Computed values

[r2SCAN+U+rVV10] Na6MnI2Br6 in Fm-3m: absolute value of the spin moment μS at the Mn site (SOC included) = 4.60 μB
[r²SCAN] Ag5Sb in Amm2: resistivity × MFP, worst axis = 14.9 ×10⁻¹⁶ Ω m²